## gaseous IrCp⁻, anion of: (cyclopentadienyl)iridium
ωB97M-V//ωB97X-D3(BJ) results
ground-state multiplicity: 4

## NbGe2 [P6_222], r2SCAN structure
r2SCAN + SOC results
areal ballistic conductance for transport normal to the (0001) plane: 0.395 ×10¹⁵ S/m²
areal ballistic conductance for transport normal to the (10-10) plane: 0.407 ×10¹⁵ S/m²
areal ballistic conductance for transport normal to the (11-20) plane: 0.419 ×10¹⁵ S/m²
areal ballistic conductance for transport normal to the (10-11) plane: 0.426 ×10¹⁵ S/m²

## bare TiN (100) substrate, N atom (bonded to 2 H, and to Ti of the surface) of intact adsorbed NH2, coverage 0.86 per nm²
r2SCAN+rVV10 results
d(N–H): 1.01 angstrom
N–Ti bond length to the surface: 1.94 angstrom
z coordinate relative to the highest non-hydrogen atom of the slab without adsorbate: 2.1 angstrom

## low-density a-InGaZnO4 (ρ = 5.53 g/cm³), In atom (bonded to 4 O; to 5 O without the defect; 2.83 Å from the defect) at an O vacancy holding one H (charge +1; as H on metal; the missing O was bonded to 3 In and 1 Zn; nearest metals In at 1.8 Å, In at 2.5 Å, In at 2.8 Å, In at 2.9 Å and Zn at 3.0 Å)
HSE06 on r2SCAN geometries results
remark: such values missed their lab check, which had only other elements; a learned potential made the glass; the sign means little, as η is near 1
¹¹⁵In C_Q: -199 MHz

## α-cristobalite SiO2(101) surface with 4.9 NH2 groups per nm², C atom (in C9H24HfN3; bonded to 3 H and C; one of 3 alike) of the adsorbed product of the step N-H* + Hf(NEtMe)4 → N-Hf(NEtMe)3* + HNEtMe, coverage 0.61 per nm²
PBEsol ΔSCF on r2SCAN+rVV10 geometries results
remark: its lab check passed, but had no case like this; one of several forms of this termination; the surface is metastable, as it has a lower form; the product may have lower forms
C 1s core-level binding energy (CLBE, from the surface's pre-adsorption vacuum level, aligned to one measured peak): 288.97 eV

## (2×2)-O_fcc/Ir(111) at θ_O = 0.25, surface Ir atom (bonded to O and 9 Ir, and to Si of the adsorbate; 1.2 Å below the adsorbate-free surface's top heavy atom) beside intact adsorbed SiHCl3, coverage 0.98 per nm²
RPBE ΔSCF on r2SCAN+rVV10 geometries results
remark: its lab check passed, but had no case like this; partly dissociated, with a bond stretched by over 18%; at best metastable, as a reacted form is lower
Ir 4f7/2 core-level binding energy (CLBE, Fermi-level reference, aligned to one measured peak): 60.69 eV
Ir 4f7/2 CLS relative to the substrate component: -0.12 eV

## two-atom system of uncharged Cr and Zr in free space, lowest electronic state found, head-on collision, by centre-of-mass energy
scalar-relativistic CCSD(T) results
remark: not checked against measurements; less sure, as one determinant describes the pair poorly
classical turning point at 1 eV: 1.655 angstrom
classical turning point at 3 eV: 1.560 angstrom

## In2O3 in the amorphous phase, In atom (bonded to 6 O; 2.92 Å from the defect) at interstitial H (charge -1; as H on metal; nearest metals In at 1.9 Å, In at 2.0 Å, In at 2.9 Å, In at 3.0 Å and In at 3.2 Å)
r2SCAN results
remark: not checked against measurements; a learned potential made the glass; usually not the lowest form at this charge; without the cell's charged background, about 0.2 eV higher per unit of positive charge; with the core hole its sign may differ
In 1s XPS binding energy shift (initial-state approximation) referenced to the mean of all In sites in the defect-free film: -0.18 eV
initial-state indium 1s core-electron binding energy minus that of the same atom without the defect: 0.09 eV

## zinc-blende ZnSe [F-43m], Si on Se's site
r2SCAN with HSE06 band edges results
remark: may be too deep; a charge may not be stable
ZPL position for electron capture by a center of charge +1: 1.93 eV
d_FC (electron capture, initial charge state +1): 0.72 eV
avg. phonon energy (e⁻ capture at q = +1): 16 meV
Huang–Rhys factor (lower bound) for electron capture in the +1 charge state: 45.2
classical barrier for electron capture by multiphonon emission at a center of charge +1: 0.51 eV
full width at half maximum of the emission band at 300 K for electron capture at charge +1: 0.46 eV

## non-crystalline Si3N4 with 4.3 surface NH2 and 4.3 surface NH per square nanometer, reaction N-H* + Ge2H6 → N-GeH3* + GeH4, 1.16 nm² cell, gas at 10 Pa
transition-state theory on optB88-vdW//r2SCAN+rVV10 results
remark: r2SCAN+rVV10 missed its lab check on sticking probabilities; its edge-sharing tetrahedra may be unusually reactive; one patch of a glass that a learned potential made; the slab has a lower form
Arrhenius activation energy of the reaction from the adsorbed state at 250 °C: 1.34 eV
log k (base 10, k in s⁻¹) for the surface reaction from the adsorbed state at 250 °C: -0.6
log10 of the reverse rate constant in s⁻¹ at 250 °C: 0.2
log10 of the reaction probability at 250 °C: -12.4

## Ru(cyclo-CH2CHCHCHCHCH)(C6H6)* → Ru(C6H6)* + cyclo-CH2CHCHCHCHCH* on Ru(0001)
rev-vdW-DF2 results
remark: this method missed its lab check; the barrier may be far too high, as the path may not begin at the reactant's lowest pose
forward activation barrier from the adsorbed reactant: 0.93 eV

## oxygen interstitial (O_i) in amorphous In-Zn oxide with In:Zn = 1:5, at a site where it rests at charge 0 as a peroxide ion, with O bonded to Zn at 1.99 Å, In at 2.21 Å, and O bonded to Zn at 2.03 Å, In at 2.20 Å, In at 2.47 Å
HSE06 (relaxed in HSE06) results
remark: a learned potential made the glass; not checked against measurements, and a related check on crystals missed; one site in one model
charge-state transition level (0/-2) referenced to the VBM: 1.41 eV

## ligand substitution in aqueous medium ([TaO(OH)3(H2O)2] + C4H7NO4 ⇄ [Ta(C4H5NO4)(OH)3] + 3 H2O), ligand, in any protonation state: L-aspartate
PBE0-D3(BJ)/SMD//B3LYP-D4 with no outer waters results
remark: not checked against measurements, and ωB97M-V/SMD's mean absolute error on binding constants is 8.1 log units
logarithmic equilibrium constant log K at 25 °C: 9.5

## gas-phase dissociation MoO2Cl(OMe) → MoOCl(OMe) + O
B2GP-PLYP-D3(BJ)//ωB97X-D3(BJ) results
remark: not checked against measurements
BDE(0 K): 6.63 eV

## carbon at the Σ3 (112)[1-10] symmetric tilt grain boundary in fcc rhodium, one solute atom per 0.71 nm²
PBEsol results
remark: only its sign in r2SCAN was checked against measurements
Rice-Wang change in work of separation per solute atom, solute at its most stable site on either fracture surface (negative if embrittling): -0.62 eV

## gas-phase ligand exchange Cu(acac)2 + SiH2Cl2 → Cu(acac)Cl + SiH2ClOC(CH3)(CHC(CH3)(O)), acac: acetylacetonate
transition-state theory with Eckart tunneling on ωB97M-V//ωB97X-D3(BJ) results
remark: not checked against measurements
common logarithm of the high-pressure limiting rate coefficient in cm³ molecule⁻¹ s⁻¹ at 100 °C: -23.1
common logarithm of the high-pressure limiting rate coefficient in cm³ molecule⁻¹ s⁻¹ at 200 °C: -21.6
common logarithm of the high-pressure limiting rate coefficient in cm³ molecule⁻¹ s⁻¹ at 300 °C: -20.6
common logarithm of the high-pressure limiting rate coefficient in cm³ molecule⁻¹ s⁻¹ at 400 °C: -19.9